DFT results

Task: estimate the r2SCAN+rVV10 result for Ta2MoAs (space group P4/nmm).
Answer: cell volume per atom 16.9 Å³/atom